First-principles data

Au<sub>6</sub>CuIn<sub>2</sub> (001) in P4<sub>2</sub>/mnm, 8.0-Å-thick slab | DFT-r2SCAN | surface energy 1.02 J/m²
Sc2RhPd in P4/mmm, (110) surface, 9.0 Å film | r2SCAN+SOC (remark: doubtful: it includes the strain energy of another functional's geometry) | surface energy 1.45 J/m²
Sc<sub>2</sub>IrCo (110) in Fm-3m, 4.4-Å-thick slab | HISS (remark: doubtful: it includes the strain energy of another functional's geometry) | surface energy 1.88 J/m²
LaGa<sub>3</sub> (001) in C2/m, 13.9-Å-thick slab | r2SCAN+D4 | surface energy 1.16 J/m²
CaAg<sub>2</sub>Ga (10-10) in R-3m, 7.8-Å-thick slab | DFT-HSE06 (remark: doubtful: it includes the strain energy of another functional's geometry) | surface energy 0.76 J/m²
NpCl3 in P63/m, (0001) surface, 10.5 Å film | MACE-MPA-0 (machine-learned potential) | surface energy 0.29 J/m²
MgPbSnSe<sub>3</sub> (11-20) in P3m1, 10.3-Å-thick slab | DFT-r2SCAN | surface energy 0.37 J/m²
AlBiS<sub>2</sub> (11-20) in R-3m, 7.0-Å-thick slab | DFT-r2SCAN | surface energy 0.32 J/m²
BaSrNCl (11-20) in R3m, 11.8-Å-thick slab | PET-OMAD-S (machine-learned potential) | surface energy 0.56 J/m²
Sr<sub>2</sub>Au<sub>2</sub>Sb (100) in Immm, 11.4-Å-thick slab | DFT-HSE06 (remark: doubtful: it includes the strain energy of another functional's geometry) | surface energy 0.61 J/m²
Na<sub>5</sub>Cl<sub>4</sub>Br (110) in C2/m, 11.4-Å-thick slab | DFT-PBEsol | surface energy 0.39 J/m²
double perovskite Y<sub>2</sub>CoMnO<sub>6</sub> (010), 8.3-Å-thick slab | PET-OMat-S (machine-learned potential) | surface energy 1.16 J/m²